Calculated properties

crystal & case & theory & remark & adiabatic ionization potential [eV] \\
\hline
gaseous P(NEt2)(OH) & name: (diethylamido)(hydroxo)phosphorus & ωB97M-V//ωB97X-D3(BJ) & not checked against measurements & 5.70 \\
gaseous Y(NH2)(OEt) & name: amido(ethoxo)yttrium & ωB97M-V//ωB97X-D3(BJ) & not checked against measurements & 5.36 \\
gaseous Mn(CO)2(CNMe) & name: dicarbonyl(methyl isocyanide)manganese & ωB97M-V//ωB97X-D3(BJ) & not checked against measurements & 5.33 \\
gaseous Te(NH2)(NEt2) & name: amido(diethylamido)tellurium & r²SCAN-D4//ωB97X-D3(BJ) & not checked against measurements; the ion is at best metastable & 6.77 \\
gaseous Mn(acac) & name: (acetylacetonato)manganese & ωB97M-V//ωB97X-D3(BJ) & not checked against measurements & 6.12 \\
gaseous PdCp2 & name: bis(cyclopentadienyl)palladium & PBE0-D3(BJ)//ωB97X-D3(BJ) & not checked against measurements; a ground state's spin is unsure; a structure keeps a stray imaginary mode & 5.90 \\
gaseous Mn(NH2)(CO)2 & name: amidodicarbonylmanganese & ωB97M-V//ωB97X-D3(BJ) & not checked against measurements; a ground state's spin is unsure & 6.40 \\